cyclo-CH(O)CHCHCHCHCH adsorbed on Ru(0001)
functional: rev-vdW-DF2
shortest bond from adsorbate O to surface Ru: 1.97 Å
shortest bond from adsorbate C to surface Ru: 2.16 Å
O-C bond length within the adsorbate: 1.42 Å
longest C-C bond length within the adsorbate: 1.52 Å